First-principles data

Compound	Symmetry	System	Method	Remark	Result
TaV2NbSi4	Pmmm	at 8 GPa	WC	-	DOS near EF (about ±0.2 eV) 0.616 states/eV per atom
WMoTe4	-	sheet	r²SCAN	doubtful	DOS near EF (about ±0.2 eV) 0.150 states/eV per atom
HfNbCN	P4/mmm	+1.5% biaxial strain in the (001) plane, other dimensions held	GGA-PBEsol	-	DOS near EF (about ±0.2 eV) 0.357 states/eV per atom; mean carrier speed at the Fermi energy 7.920 10⁵ m/s; elastic strain energy 11.73 meV/atom; avg. in-plane stress (+ = tension) 10.95 GPa
Si4CSn3	Pm, monoclinic	+2.4% strain applied along the [100] axis	r²SCAN	-	DOS near EF (about ±0.2 eV) 0.203 states/eV per atom; elastic strain energy 3.948 meV/atom; axial stress under uniaxial loading (tensile positive) 2.355 GPa
ZrHfSe3Te	P3m1, trigonal	+1% biaxial strain parallel to (0001)	r2SCAN+D3(BJ)	-	DOS near EF (about ±0.2 eV) 0.109 states/eV per atom; elastic strain energy 1.971 meV/atom; avg. in-plane stress (+ = tension) 1.194 GPa
Nb3TaN4	P-6m2, hexagonal	-1.5% strain applied along the [0001] axis	GGA-PBEsol	-	DOS near EF (about ±0.2 eV) 0.104 states/eV per atom; elastic strain energy 6.125 meV/atom; axial stress under uniaxial loading (tensile positive) -11.98 GPa
In2SbF	P-6m2	at 2 GPa	DFT-LDA	doubtful	DOS near EF (about ±0.2 eV) 0.440 states/eV per atom
ε1-copper germanide	-	-	r2SCAN+D3(BJ)	-	DOS near EF (about ±0.2 eV) 0.263 states/eV per atom
Mo4NbTa	F-43m, cubic	-	LDA (VWN)	-	DOS near EF (about ±0.2 eV) 1.176 states/eV per atom
AlRuAuPt	Pmmm, orthorhombic	at p = 9 GPa	GGA-PBEsol	-	DOS near EF (about ±0.2 eV) 0.826 states/eV per atom; mean carrier speed at the Fermi energy 3.852 10⁵ m/s
MoVC	P3m1, trigonal	+1% biaxial strain parallel to (11-20)	GGA-PBE	-	DOS near EF (about ±0.2 eV) 0.507 states/eV per atom; mean carrier speed at the Fermi energy 4.449 10⁵ m/s; elastic strain energy 3.812 meV/atom; avg. in-plane stress (+ = tension) 5.197 GPa
SnZrS4	P-4m2, tetragonal	at the lattice parameters of ZrSnSe4	GGA-PBEsol	doubtful	DOS near EF (about ±0.2 eV) 0.186 states/eV per atom
Pt2Fe	P-3m1, trigonal	at the lattice parameters of FeCo2	rVV10	-	DOS near EF (about ±0.2 eV) 1.071 states/eV per atom; mean carrier speed at the Fermi energy 4.433 10⁵ m/s; spin polarization near EF 7.13 %; largest single-site spin moment (m_max) 2.191 Bohr magnetons
ZrAlB4	Pmmm	+1% biaxial strain in the (001) plane	GGA-PBE	-	DOS near EF (about ±0.2 eV) 0.174 states/eV per atom; elastic strain energy 2.627 meV/atom; avg. in-plane stress (+ = tension) 4.491 GPa
SnVS2Se2	P3m1, trigonal	+0.8% biaxial strain parallel to (0001)	DFT-LDA	-	DOS near EF (about ±0.2 eV) 0.438 states/eV per atom; spin polarization near EF 72.01 %; largest single-site spin moment (m_max) 1.110 Bohr magnetons; elastic strain energy 1.155 meV/atom; avg. in-plane stress (+ = tension) 0.982 GPa
Pd2BaP2	P4/mmm, tetragonal	-	LAK	-	DOS near EF (about ±0.2 eV) 0.189 states/eV per atom
Pb2Mn2PAs	P4mm	on the lattice of Na2Mn2PAs	GGA-PBE	-	DOS near EF (about ±0.2 eV) 0.786 states/eV per atom; largest single-site spin moment (m_max) 2.192 Bohr magnetons
Ti3C2 MXene	P63/mmc	at 2 GPa	GGA-PBEsol	doubtful	DOS near EF (about ±0.2 eV) 0.279 states/eV per atom
Ga4Eu	I4/mmm, tetragonal	+4.5% biaxial strain parallel to (001)	GGA-PBE	doubtful	DOS near EF (about ±0.2 eV) 0.527 states/eV per atom; spin polarization near EF 39.84 %
Sn4Ni4AuAg	Pm, monoclinic	-	vdW-DF2	-	DOS near EF (about ±0.2 eV) 0.350 states/eV per atom
LuIn3	Pm-3m	-	PBE+D3(BJ)	doubtful	DOS near EF (about ±0.2 eV) 0.414 states/eV per atom
TiP	P63/mmc	-	r2SCAN+rVV10	-	DOS near EF (about ±0.2 eV) 0.384 states/eV per atom
IrRhCo2	Cm	-	GGA-PBEsol	-	DOS near EF (about ±0.2 eV) 1.439 states/eV per atom; mean carrier speed at the Fermi energy 3.063 10⁵ m/s; spin polarization near EF -3.58 %; largest single-site spin moment (m_max) 1.183 Bohr magnetons
Al4CuRu	Cmmm, orthorhombic	-0.5% biaxial strain parallel to (100)	r²SCAN	-	DOS near EF (about ±0.2 eV) 0.291 states/eV per atom; elastic strain energy 0.546 meV/atom; avg. in-plane stress (+ = tension) -1.292 GPa